Calculated properties

crystal; space group; theory; result
BaHfP2; R-3m; HSE06; "density ρ 6.40 g/cm^3; E_hull (compound itself excluded from the hull) 28 meV/atom"
HfV3O8; Pc; r2SCAN+U; "density ρ 6.29 g/cm^3; E_hull (compound itself excluded from the hull) 17 meV/atom"
TiAlB4; P6/mmm; r2SCAN; "density ρ 3.84 g/cm^3; E_hull (compound itself excluded from the hull) 71 meV/atom; E_coh 6.03 eV atom⁻¹; density of states at the Fermi energy 0.28 per eV per atom"
CsHgSbTe3; P21/m; r2SCAN; "density ρ 5.80 g/cm^3; E_hull (compound itself excluded from the hull) -5 meV/atom; E_coh 2.26 eV atom⁻¹"